DFT results

Task: estimate the DFT-r2SCAN result for trigonal SrMgAg₂In₂ (P3̄m1).
Answer: Ag–In nearest-neighbor distance 2.75 Å, Mg–Ag nearest-neighbor distance 3.03 Å and Sr–In nearest-neighbor distance 3.52 Å